Ba3MnSn2O9 (barium manganese tin oxide) [No. 164] by WC → largest single-site spin moment (m_max) 2.595 Bohr magnetons
intermetallic Y4RhNi(0 0 1) surface [No. 15], 10.1 Å thin film by DFT (PBEsol) → theoretical energy gap 0.0 eV
Ag2GeS2Te(1 0 0) surface [No. 44], 4.1 Å thin film by DFT (PBEsol) → specific surface energy 0.3 J/m²
AgIn2SbTe2(1 0 0) surface [No. 36], 13.7 Å thin film by HSE06 hybrid DFT → ionisation energy 4.8 eV
intermetallic Ba4SrCa2 [No. 166], Ta_Ca center, Ta doping level: 25% by DFT (PBEsol) → electronic DOS in a window of about ±0.4 eV centered on the Fermi energy 1.560 states/eV per atom
intermetallic PtCu3 [No. 194], Ga_Pt center, Ga doping level: 25% by HSE06 hybrid DFT → electronic DOS in a window of about ±0.4 eV centered on the Fermi energy 0.243 states/eV per atom
AlB2-type MgB2, F_B center, 1 in every 48 substituted by HSE06 hybrid DFT → electronic DOS in a window of about ±0.4 eV centered on the Fermi energy 0.139 states/eV per atom
Hg3ZnS4 (mercury zinc sulfide) [No. 8], (0 1 0) surface plane, 8.1 Å thin film by HSE06 hybrid DFT → average nearest-neighbor distance ⟨dNN⟩ 2.398 Å, geometric slab thickness excluding atomic radii 6.687 Å, minimum interatomic distance 2.282 Å
SrAu2SnSe4 (strontium gold tin selenide) [No. 23], (0 1 0) surface plane, 11.8 Å thin film by HSE06 hybrid DFT → ionisation energy 5.5 eV
intermetallic FeCo4Ni3 [No. 160] by DFT (PBEsol) → mean atomic volume 10 Å³ per atom
TiSn3S6Se2 [P3m1], neutral Se vacancy (site 1 of 2), 36-atom cell by HISS (remark: doubtful: the cells may differ in a second way, such as a distortion that only some of them made, so their differences needn't come from the stated change) → theoretical largest eigenvalue gap in the neighborhood of the Fermi level 1.103 eV, theoretical energy gap between occupied and unoccupied states 1.103 eV
intermetallic Ti4Ir3 [No. 176], neutral C_i center, calculated in a cell of 28 atoms by DFT (PBEsol) → electronic DOS in a window of about ±0.4 eV centered on the Fermi energy 0.742 states/eV per atom
NbMo2ReS8 (niobium molybdenum rhenium sulfide) [No. 25], As_S center (next to 1 Mo and 2 Re), 1 in every 16 substituted by r2SCAN+D3(BJ) → electronic DOS in a window of about ±0.4 eV centered on the Fermi energy 0.272 states/eV per atom
TiBr2Cl [No. 40] by optPBE-vdW → mean atomic volume 28 Å³ per atom
Cd5Hg3Te8 (cadmium mercury telluride) [No. 81], neutral Vac_Cd center (site 1 of 4), calculated in a cell of 32 atoms by r2SCAN meta-GGA → mean radial shift ⟨Δr⟩ of the defect's first neighbours (negative if inward) -0.259 Å, greatest distance moved by any host atom 0.262 Å
Sc2NiAs [Amm2], (010) surface, 5.5 Å film by r2SCAN meta-GGA → electronic DOS in a window of about ±0.2 eV centered on the Fermi energy 0.996 states/eV per atom
TbScGe, (001) film, about 8 Å thick by DFT (PBEsol) → magnetic moment per atom 1.9 μ_B/atom
Y8GeAs4S3 [No. 166], neutral Vac_As center (site 1 of 2), calculated in a cell of 32 atoms by DFT (PBEsol) → electronic DOS in a window of about ±0.4 eV centered on the Fermi energy 0.295 states/eV per atom
Ti6C5 (titanium carbide), thin (110)-oriented layer, approx. thickness 9 Å, Zr instead of the outermost Ti by DFT (PBEsol) → average nearest-neighbor distance ⟨dNN⟩ 2.058 Å, vertical distance between the top and bottom atoms 8.084 Å, nearest-neighbour distance from a substitution site to the rest of the slab 2.079 Å
Hf2TiS5Se [No. 8], 2D sheet, 1-layer by rVV10 → theoretical energy gap 0.5 eV
CsSnSb (cesium tin antimonide) [No. 156], Se_Sb center, 1 in every 9 substituted by MACE-MPA-0 (machine-learned potential) → substitutional energy -0.7 eV
Cu2GeSeTe2 [No. 8], Pb_Cu center, 1 in every 12 substituted by DFT (PBEsol) → electronic DOS in a window of about ±0.4 eV centered on the Fermi energy 0.345 states/eV per atom
Sc2Zr2Fe2Si3Ge [No. 8] by r2SCAN meta-GGA → ΔHf -0.7 eV per atom
stannite-type CuMn2InSe4 [I-42m], neutral Cu-on-Mn antisite, 32-atom cell by r2SCAN meta-GGA → mean radial shift ⟨Δr⟩ of the defect's first neighbours (negative if inward) -0.096 Å, greatest distance moved by any host atom 0.101 Å